Computed values

Zr3ON [C2/m] by r²SCAN => resistivity ρ at 300 K 64 μΩ·cm
Y2TeSe2 [Immm], temperature: 600, carriers: holes, doping: 19 by r²SCAN's bands with HSE06+D3's correction to the gap (with spin-orbit coupling) => theoretical band-gap energy (incl. SOC) 1.81 eV
SrV2O6 [Pnma] by HSE06 => theoretical direct band gap 4.35 eV
Ba2ZnN2 [I4/mmm] by Boltzmann equation in r²SCAN => proportion of κ_L due to wave-like phonon tunnelling at 300 K (Boltzmann equation, r2SCAN) 6.48 %, ratio of κ_L in the most conductive direction to that in the least conductive at 300 K (Boltzmann transport, r²SCAN) 1.23, r2SCAN BTE phonon thermal conductivity κ_ph in the direction of poorest heat conduction at 300 K 2.65 W/m·K, mean fractional phonon linewidth ⟨Γ/ω⟩ at T = 300 K from r²SCAN 4.3 %, mean phonon thermal conductivity at 300 K calculated with the r2SCAN functional 2.86 W/m·K
ZnSbO2Cl [P21/m] by derived from AMSET without the carriers' screening of phonons (r²SCAN's bands fitted to HSE06's, with spin-orbit coupling), and from the phonons' Boltzmann equation (r²SCAN+rVV10) => p-type zT_max at 600 K with κ_lat extrapolated from 300 K 0.060
Gd2Te3 [Pnma], (100) surface by r²SCAN => ionization potential 5.2 eV
Zn3Se2S [Cc] by r²SCAN => max. principal κ_L (300 K, BTE, r2SCAN) 15.77 W/m·K
BaGa(BO3)F2 [P-62c] by HSE06 => theoretical band gap 7.2 eV